Computed values

compound  symmetry  functional  shear modulus μ [GPa]  Young's modulus [GPa]
Co3Re5H  P3m1  DFT-r2SCAN  139  362
KY2CuS4  Cmcm  r2SCAN+rVV10  36  90
Au2MoNb2  I4/mmm  DFT-r2SCAN  72  194
Th7Fe3  P63mc  DFT-r2SCAN  18  48